| crystal | symmetry | method | remark | result | measured |
|---|---|---|---|---|---|
| AgAuBr4 | C2/c | HSE06 | - | computed lowest direct bandgap 1.19 eV; computed band gap with SOC 1.21 eV; computed lowest direct bandgap including spin-orbit interaction 1.21 eV | - |
| RaPb(BO3)2 | R-3 | HSE06 | - | computed lowest direct bandgap 3.85 eV; computed band gap with SOC 3.45 eV; computed lowest direct bandgap including spin-orbit interaction 3.86 eV | - |
| Ag2CrO4 | Fddd | HSE06 | - | computed lowest direct bandgap 1.66 eV; computed band gap with SOC 1.65 eV | Ag2CrO4 (phase not stated): band gap 1.8 eV (approximate value) |
| Na3PdIn3O8 | R-3m | HSE06 | - | computed lowest direct bandgap 3.75 eV; computed band gap with SOC 3.27 eV | - |
| Sr3HoRhO6 | R-3c | HSE06 | 4f levels left out | computed lowest direct bandgap 4.16 eV | - |
| KPbPaS4 | Imma | HSE06 | - | computed lowest direct bandgap 2.63 eV; computed band gap with SOC 2.36 eV; computed lowest direct bandgap including spin-orbit interaction 2.39 eV | - |
| CaC2O2N2 | R3c | HSE06 | - | computed lowest direct bandgap 5.24 eV; computed band gap with SOC 5.23 eV | - |
| KNaRhCl6 | P312 | r²SCAN+rVV10 | - | computed lowest direct bandgap 0.24 eV | - |
| C8H8Br4 | P21/c | HSE06 | - | computed lowest direct bandgap 4.47 eV; computed band gap with SOC 4.40 eV | - |
| AgTe3I | Pmna | HSE06 | - | computed lowest direct bandgap 1.55 eV; computed band gap with SOC 1.49 eV; computed lowest direct bandgap including spin-orbit interaction 1.49 eV | - |
| Fr4NpF10 | I4/m | HSE06 | - | computed lowest direct bandgap 1.75 eV | - |
| C16H14Br2S2 | P1 | HSE06 | - | computed lowest direct bandgap 4.01 eV; computed band gap with SOC 4.01 eV | - |
| Ba2RhO3F | P4/nmm | HSE06 | - | computed lowest direct bandgap 2.16 eV; computed band gap with SOC 1.56 eV | - |
| CrSbO4 | I-4m2 | HSE06 | - | computed lowest direct bandgap 3.21 eV; computed band gap with SOC 3.05 eV | - |
| GaNbO4 | P2/c | GW (G₀W₀@r²SCAN) | - | computed lowest direct bandgap 4.95 eV; Z factor at the valence band edge 0.75; quasiparticle weight at the conduction band minimum 0.80; computed band gap with SOC 4.92 eV; computed lowest direct bandgap including spin-orbit interaction 4.95 eV | - |
| Ca3Tb2PuN6 | C2/m | HSE06 | 4f levels left out | computed lowest direct bandgap 1.71 eV | - |
| KTl2Zn2F7 | I4/mmm | r²SCAN | - | computed lowest direct bandgap 4.35 eV; computed band gap with SOC 4.10 eV | - |
| Np2VCl8 | C2/m | HSE06 | - | computed lowest direct bandgap 3.22 eV | - |
| C7H8AgN5O3 | P-1 | r²SCAN+rVV10 | - | computed lowest direct bandgap 2.11 eV | - |
| C34H28Cl4Cu2N2O8 | P-1 | HSE06 | - | computed lowest direct bandgap 4.01 eV | - |
| C16H14BrNO4 | P21 | r²SCAN+rVV10 | - | computed lowest direct bandgap 3.71 eV | - |
| Ca4AsSe2Cl | I4/mmm | HSE06 | - | computed lowest direct bandgap 2.22 eV; computed band gap with SOC 2.16 eV | - |
| double perovskite LiLa2MoO6 | - | HSE06 | - | computed lowest direct bandgap 1.71 eV | - |
| Na2SnSe3 | P21/c | HSE06 | - | computed lowest direct bandgap 2.30 eV; computed band gap with SOC 2.23 eV; computed lowest direct bandgap including spin-orbit interaction 2.23 eV | - |